Calculated properties

Within CCSD(T) with measured sublimation enthalpies and rev-vdW-DF2's formation energy of the solid, the reaction Ni(acac)2(g) + 5 AlH(CH3)2(g) → NiAl3(s) + 2 Al(acac)(CH3)2(g) + 5/2 H2(g) + 6 CH3(g) (acac: acetylacetonate) is found to have a 298 K reaction enthalpy of 1.83 eV.

Within ωB97M(2) with measured sublimation enthalpies and rev-vdW-DF2's formation energy of the solid, ScSi(s) formation via ScBr3(g) + 5/2 SiH3Cl(g) → ScSi(s) + 3/2 SiBr2(g) + 5/2 H2(g) + 5/2 HCl(g) (remark: the same calculation in ωB97M-V missed its lab check) is found to have a 298 K reaction enthalpy of 4.12 eV.

the reaction Ti(N(CH3)2)4(g) + 3 AlH3(N(CH3)3)(g) → Al3Ti(s) + 3 N(CH3)3(g) + 4 CH3NCH2(g) + 13/2 H2(g) was studied in ωB97M-V with measured sublimation enthalpies and rev-vdW-DF2's formation energy of the solid (remark: this method missed its lab check), where its 298 K reaction enthalpy equals 4.27 eV.

Within ωB97M(2) with measured sublimation enthalpies and rev-vdW-DF2's formation energy of the solid, the reaction 2 Ni(acac)2(g) + 7 Al(CH3)3(g) → Ni2Al3(s) + 4 Al(acac)(CH3)2(g) + 13/4 C2H4(g) + 13/2 CH4(g) (acac: acetylacetonate) (remark: the same calculation in ωB97M-V missed its lab check) is found to have a 298 K reaction enthalpy of -11.86 eV.